Calculated properties

Within rev-vdW-DF2, the reaction Ti(CH2)* → Ti* + CH2* on Si-terminated TiSi(210) (axes b < c < a) is found to have a Ti-C distance in the transition state (breaking bond) of 3.58 Å, a magnitude of the transition state's imaginary frequency (rigid slab) of 115 cm-1, a net Bader charge on the adsorbate in the transition state of -0.49 e and a zero-point correction to the forward barrier of -0.03 eV.